Task: estimate the DFT (r2SCAN) result for Cu7Al (Fm-3m, no. 225).
Answer: shear modulus G 56 GPa and elastic modulus 150 GPa